Calculated properties

Within r²SCAN+rVV10, a neutral nickel vacancy in NiAl7 [Fm-3m, No. 225] (64-atom supercell, Al-rich conditions) is found to have an E_form of 0.6 eV. A neutral carbon self-interstitial in Ta2Mo3CrC6 [P3m1, No. 156] (48-atom supercell, referenced to the pure elements) was studied in r²SCAN+SOC, where its E_form equals 0.2 eV. Within vdW-DF-C09, a neutral selenium-on-tungsten antisite defect (site 1 of 3) in W3ReS4Se4 [Pmm2, No. 25] (24-atom supercell, referenced to the pure elements) (remark: doubtful: it includes the strain energy of another functional's geometry) is found to have an E_form of 4.7 eV. Neutral hydrogen in an interstitial position in SnClBr [Pnma, No. 62] (24-atom supercell, referenced to the pure elements) was studied in HSE06 (remark: doubtful: it includes the strain energy of another functional's geometry), where its E_form equals 2.7 eV. Within PBEsol, a neutral As vacancy in B4P2AsSb [R3m] (72-atom cell, from the pure elements) is found to have an E_form of 5.5 eV. A neutral sulfur-on-selenium antisite defect (site 1 of 7) in Cd6Zn2SSe7 [P3m1, No. 156] (48-atom supercell, referenced to the pure elements) was studied in r2SCAN, where its E_form equals 0.0 eV. Within OFR2, a neutral P-on-Au antisite in Ba3Au2Zn2P4 [P-3m1] (33-atom cell, from the pure elements) (remark: doubtful: it includes the strain energy of another functional's geometry) is found to have an E_form of 1.1 eV. A neutral selenium-on-nickel antisite defect (4-fold site) in AgNi5Se8 [I-4m2, No. 119] (28-atom supercell, referenced to the pure elements) was studied in r²SCAN+rVV10, where its E_form equals 1.6 eV. A neutral Ge-on-Ga antisite (site 3 of 3) in Ba2ZnGa4Ge3 [P-4m2] (30-atom cell, from the pure elements) was studied in PBEsol, where its E_form equals 0.2 eV. A neutral Sb vacancy in Au5AgSb [P4/mmm] (28-atom cell, from the pure elements) was studied in LDA (remark: doubtful: it includes the strain energy of another functional's geometry), where its E_form equals 1.9 eV. Neutral nitrogen in an interstitial position in Ag7Cu [Fm-3m, No. 225] (32-atom supercell, referenced to the pure elements) was studied in PBEsol (remark: doubtful), where its E_form equals 2.8 eV. Within MACE-MPA-0 (machine-learned potential), a neutral barium self-interstitial in Li4Ba3Bi4 [C2/m, No. 12] (33-atom supercell, referenced to the pure elements) is found to have an E_form of 0.9 eV. Within HSE06, a neutral copper self-interstitial in NbCuSe2 [P63mc, No. 186] (32-atom supercell, referenced to the pure elements) (remark: doubtful: it includes the strain energy of another functional's geometry) is found to have an E_form of 1.6 eV. A neutral indium vacancy in La3Pd2CuIn3 [P31m, No. 157] (27-atom supercell, referenced to the pure elements) was studied in HSE06 (remark: doubtful: it includes the strain energy of another functional's geometry), where its E_form equals 1.9 eV. A neutral Ge vacancy (next to 1 Si and 3 Sn) in Si3Ge2Sn [Pm] (24-atom cell, from the pure elements) was studied in HSE06 (remark: doubtful: it includes the strain energy of another functional's geometry), where its E_form equals 1.8 eV. Within r²SCAN+rVV10, a neutral yttrium vacancy in YFe2O4 [C2/m, No. 12] (28-atom supercell, referenced to the pure elements) (remark: doubtful: it includes the strain energy of another functional's geometry) is found to have an E_form of 8.0 eV. Within r²SCAN+SOC, a neutral palladium-on-magnesium antisite defect in Mg2Sc3Pd3 [P63/mcm, No. 193] (32-atom supercell, referenced to the pure elements) (remark: doubtful: it includes the strain energy of another functional's geometry) is found to have an E_form of -0.5 eV. A neutral aluminum-on-indium antisite defect in In4GaAl3Sb8 [Fmm2, No. 42] (32-atom supercell, referenced to the pure elements) was studied in r2SCAN, where its E_form equals 0.0 eV. Within r2SCAN, a neutral hafnium vacancy (site 2 of 4) in VHf4TaC6 [P1, No. 1] (36-atom supercell, referenced to the pure elements) is found to have an E_form of 7.3 eV. A neutral Ti-on-Al antisite (site 1 of 3) in Y2TiPt3Al4 [P-4m2] (30-atom cell, from the pure elements) was studied in PBEsol, where its E_form equals 0.6 eV. Within PET-OMat-S (machine-learned potential), a neutral Ge-on-Se antisite in PtGeS2Se [C2/m] (30-atom cell, from the pure elements) (remark: doubtful: it includes the strain energy of another functional's geometry) is found to have an E_form of 1.4 eV. A neutral tellurium self-interstitial in Cu2Te [C2/m, No. 12] (24-atom supercell, Cu-rich conditions) was studied in HSE06+D3(BJ) (remark: doubtful: it includes the strain energy of another functional's geometry), where its E_form equals 1.5 eV. Within PBEsol, a neutral P vacancy (site 3 of 6) in Ga7AlP8 [Pm] (32-atom cell, from the pure elements) is found to have an E_form of 3.5 eV. A neutral Pt vacancy (next to 4 Ga and 8 Pt) in NbPt6Ga [P4/mmm] (32-atom cell, from the pure elements) was studied in r²SCAN+SOC, where its E_form equals 1.1 eV.